{"compound": "beta-Si3N4", "space_group": "P63/m", "system": "O on N's site next to P on Si's site, charge 0, on the N site with 3 Si at 1.73 Å", "method": "r2SCAN meta-GGA", "q_Bader(N) for one atom 1.7 Å from the defect center [e]": -2.23, "⟨q_Bader⟩ over 2 N atoms at 1.8 Å from the defect centre [e]": -2.19, "⟨q_Bader⟩ over 3 Si atoms at 2.8 Å from the defect centre [e]": 3.09, "q_Bader(Si) for one atom 2.9 Å from the defect center [e]": 3.12, "q_Bader(N) for one atom 3.1 Å from the defect center [e]": -2.31, "⟨q_Bader⟩ over 2 Si atoms at 3.3 Å from the defect centre [e]": 3.08}